{"compound": "Sc2Te5O13", "space_group": "P-1", "system": "(021) surface, ending in 2 O over Sc2Te3O7, from the bulk band edges", "method": "r2SCAN+rVV10", "electron affinity (EA) [eV]": 3.25}
{"compound": "CaZnO2", "space_group": "Pna21", "system": "(010) face, top layer O, then CaZn, O and CaZnO, from the bulk band edges", "method": "DFT-HSE06", "electron affinity (EA) [eV]": 1.81}